First-principles data

SevenNet-0 (machine-learned potential) gives CrGaNbVO8 [Cm] a polycrystalline transverse sound velocity of 2.997 km/s and a Debye temperature from elastic constants of 426.6 K.

GGA-PBEsol predicts that CdBa2O3 [C2/c] has a polycrystalline transverse sound velocity of 2.094 km/s and a Debye temperature from elastic constants of 262.8 K.

GGA-PBEsol gives Ti2LaNaO6 [C2/m] a polycrystalline transverse sound velocity of 3.122 km/s and a Debye temperature from elastic constants of 413.0 K.

PET-OMat-S (machine-learned potential) gives Ta5V3W2Ru2 [I4mm] a polycrystalline transverse sound velocity of 2.404 km/s and a Debye temperature from elastic constants of 319.2 K.